Calculated properties

crystal; case; functional; remark; result
V_O with added S near the a-ZrO₂/a-Al₂O₃ interface; 0.1 Å into the amorphous Al2O3 from interface 1; HSE06; "one site in one model; the defect moves or rebonds away from this site"; "net spin moment (charge state +5) 1 μB; length of the S atom's shortest bond, to O (charge state +5) 1.497 Å; intrinsic atomic orbital (IAO) charge of the S atom (charge state +5) 1.30 e; largest Hirshfeld spin of one atom, on S (charge state +5) 0.50 μB"
near-interface V_O–S defect in the a-Al₂O₃/β-Ga₂O₃(2̄01) stack; 1.1 Å into the amorphous Al2O3 from interface 1; HSE06; "one site in one model; the passivant doesn't stay bonded at the defect"; "net spin moment (charge state +4) 0.00 μB; length of the S atom's shortest bond, to O (charge state +4) 1.586 Å; intrinsic atomic orbital (IAO) charge of the S atom (charge state +4) 0.89 e"
O vacancy near the interface of Hf₀.₅Zr₀.₅O₂ on SiO₂ on Si(001); 1.1 Å into the amorphous Hf0.5Zr0.5O2 from interface 2, the first interface of SiO2 with Hf0.5Zr0.5O2, at a site bonded to 1 Hf + 2 Zr; HSE06; one site in one model; "net spin moment (charge state +2) 0.00 μB; shortest distance across the vacancy, Hf-Zr (charge state +2) 3.64 Å"
As dangling bond (backed by two Ga and one As) with added OH near the interface of Al2O3 on As-terminated GaAs(001); 1.2 Å into the GaAs from interface 2, the lower As-terminated (001) face of GaAs against Al2O3; HSE06; "one site in one model; the passivant doesn't stay bonded at the defect; the defect moves or rebonds away from this site; its depth differs with its charge"; net spin moment (charge state -2) 0.00 μB
interstitial H near the interface of amorphous SiO2 on β-Ga2O3(010); 3.4 Å into the amorphous SiO2 from interface 1, bonded to 1 O at charge +1, bonded to 1 Si at charge -1; HSE06; "one site in one model; its depth differs with its charge"; "net spin moment (charge state +1) 0.00 μB; length of the H atom's shortest bond, to O (charge state +1) 0.969 Å; intrinsic atomic orbital (IAO) charge of the H atom (charge state +1) 0.44 e"
an O vacancy near the interface of monoclinic ZrO2(001) on amorphous SiO2; 1.8 Å into the monoclinic ZrO2 from interface 2, at a site bonded to 3 Zr; HSE06; one site in one model; "net spin moment (charge state -2) 0.00 μB; shortest distance across the vacancy, Zr-Zr (charge state -2) 3.22 Å"
B at the C site with added H near the interface between SiO₂ and 4H-SiC(112̄0); 2.2 Å into the 4H-SiC from interface 1; HSE06; "one site in one model; the passivant doesn't stay bonded at the defect; its depth differs with its charge"; "net spin moment (charge state +3) 1 μB; largest Hirshfeld spin of one atom, on B (charge state +3) 0.25 μB"
vacant Si site near the interface between a SiO₂ overlayer and Si₀.₇₅Ge₀.₂₅(110) constrained to the in-plane lattice of Si; 4.7 Å into the Si0.75Ge0.25 from interface 1, at a site bonded to 1 Ge + 3 Si; HSE06; one site in one model; "net spin moment (charge state 0) 0.00 μB; shortest distance across the vacancy, Si-Ge (charge state 0) 2.80 Å"